Simulation summary

Within DFT (PBEsol), the C_Ge defect in double perovskite MgLa₂GeO₆ (sublattice concentration 1/4) (remark: doubtful: two programs disagree under PBEsol) is found to have a ΔE_sub of 4.29 eV. Within r²SCAN+rVV10, vanadium at the Ta position in Mn₂Ta₂O₇ in C2/m (sublattice concentration 1/6) (remark: not the ground state) is found to have a ΔE_sub of 1.28 eV. The C_N defect in CaSnN₂ in I-42d (sublattice concentration 1/16) was studied in DFT (LDA), where its ΔE_sub equals 4.20 eV. Within hybrid DFT (HSE06), Te substituting for Se in GeSe2 in I-42d (1 in 32) is found to have a ΔE_sub of 0.46 eV. The Si_Al defect in InAlAs₂ in P3m1 (sublattice concentration 1/9) was studied in MS2 (remark: doubtful: it includes the strain energy of another functional's geometry), where its ΔE_sub equals 2.15 eV. The Pb_Ta defect in M-type GdTaO₄ in C2/c (sublattice concentration 1/4) was studied in hybrid DFT (HSE06) (remark: doubtful: it includes the strain energy of another functional's geometry), where its ΔE_sub equals 10.61 eV. The I_Br defect in HPbSeBr in C2/m (sublattice concentration 1/6) was studied in hybrid DFT (HSE06) (remark: doubtful: it includes the strain energy of another functional's geometry), where its ΔE_sub equals 0.39 eV. Br substituting for Se in Hf5Se4 in I4/m (1 in 12) was studied in r²SCAN+SOC (remark: doubtful: it includes the strain energy of another functional's geometry), where its ΔE_sub equals 1.37 eV. Within DFT (PBEsol), the Ag_Ir defect in Ca₂La₂Ir in P2/m (sublattice concentration 1/6) is found to have a ΔE_sub of 1.84 eV. Within PET-OMat-S+D3(BJ) (machine-learned potential), the Sn_As defect (next to 1 Al and 3 In) in In₂Al₃As₂Sb₃ in Cm (sublattice concentration 1/6) is found to have a ΔE_sub of 1.27 eV. Within DFT (PBEsol), Ga substituting for Si (site 2 of 5) in SnSi5 in Cmc21 (1 in 30) is found to have a ΔE_sub of 0.09 eV. Within DFT (r2SCAN), the Se_As defect (site 1 of 2) in Ga₄As₃Sb in Pmm2 (sublattice concentration 1/12) (remark: doubtful) is found to have a ΔE_sub of 0.55 eV. Within DFT (r2SCAN), the Cd_In defect in FePd₆In in P4/mmm (sublattice concentration 1/4) is found to have a ΔE_sub of 0.70 eV. N substituting for O (site 1 of 2) in CdBi2PbO6 in R3 (1 in 24) was studied in DFT (r2SCAN), where its ΔE_sub equals 4.40 eV. The Co_Zr defect in Zr₃O in P6₃22 (sublattice concentration 1/18) was studied in DFT (PBEsol), where its ΔE_sub equals 1.87 eV. Br substituting for P in Y6SbP2Se3 in P-1 (1 in 6) was studied in DFT (LDA) (remark: doubtful: it includes the strain energy of another functional's geometry), where its ΔE_sub equals 0.85 eV. Ag substituting for Mo in TiNbMo2 in P4/mmm (1 in 16) was studied in r²SCAN-L (remark: doubtful: it includes the strain energy of another functional's geometry), where its ΔE_sub equals 0.48 eV. The Hf_Sn defect in L12 Ni₃Sn in Pm-3m (sublattice concentration 1/8) was studied in SCAN+rVV10 (remark: doubtful: it includes the strain energy of another functional's geometry), where its ΔE_sub equals -1.48 eV. The Al_Pb defect in La₂Pd₂Pb in P4/mbm (sublattice concentration 1/6) was studied in hybrid DFT (HSE06) (remark: doubtful: it includes the strain energy of another functional's geometry), where its ΔE_sub equals 0.51 eV. Within DFT (PBEsol), the Ga_Mg defect in wolframite-type MgMoO₄ (sublattice concentration 1/4) is found to have a ΔE_sub of 2.87 eV. The Lu_Hf defect in HfTaSe₂Te₂ in P2/m (sublattice concentration 1/4) was studied in MACE-MPA-0 (machine-learned potential) (remark: doubtful: it includes the strain energy of another functional's geometry), where its ΔE_sub equals -0.58 eV. The Co_Al defect in L12 Ni₃Al (sublattice concentration 1/8) was studied in DFT (r2SCAN), where its ΔE_sub equals 1.81 eV. Within DFT (LDA), the F_O defect (1-fold site) in RbInMo₂O₈ in P-3m1 (sublattice concentration 1/24) (remark: doubtful: it includes the strain energy of another functional's geometry) is found to have a ΔE_sub of 0.56 eV. Within DFT (r2SCAN), the Lu_Sr defect in SrZnF₄ in C2/c (sublattice concentration 1/4) is found to have a ΔE_sub of 1.06 eV. Within r²SCAN+D3(BJ), the Si_Ga defect in Mg₂PtGaO₆ in R3 (sublattice concentration 1/4) is found to have a ΔE_sub of -3.14 eV. The Sb_Ti defect in β-Al₂TiO₅ in Cmcm (sublattice concentration 1/6) was studied in hybrid DFT (HSE06) (remark: doubtful: it includes the strain energy of another functional's geometry), where its ΔE_sub equals 7.59 eV. Within MACE-MPA-0 (machine-learned potential), Ni substituting for Al in TaIr3Al2 in P4/mmm (1 in 8) is found to have a ΔE_sub of 2.31 eV. The Ge_In defect in Nb₄InGaB₂ in P-6m2 (sublattice concentration 1/4) was studied in hybrid DFT (HSE06) (remark: doubtful: it includes the strain energy of another functional's geometry), where its ΔE_sub equals -0.13 eV. Within DFT (r2SCAN), the W_Pu defect in PuZn₂ in Fd-3m (sublattice concentration 1/8) is found to have a ΔE_sub of 2.50 eV. The Si_Bi defect (site 2 of 3) in La₂RhBi₄ in P-4m2 (sublattice concentration 1/16) was studied in r²SCAN+SOC (remark: doubtful: it includes the strain energy of another functional's geometry), where its ΔE_sub equals 1.41 eV. The Li_Al defect (11-fold site) in delta-Pd₂Al₃ (sublattice concentration 1/18) was studied in DFT (r2SCAN) (remark: doubtful), where its ΔE_sub equals 0.82 eV. Cd substituting for Ta in monoclinic LaTaO4 in P21/c (1 in 4) was studied in DFT (LDA) (remark: doubtful: it includes the strain energy of another functional's geometry), where its ΔE_sub equals 12.45 eV.